formula	case	functional	a-axis length [Å]	b-axis length [Å]	nearest-neighbor distance averaged over all atoms [Å]	vertical height h between the lowest and highest atoms [Å]
GeS	sheet	PBEsol	3.735	4.033	2.375	2.422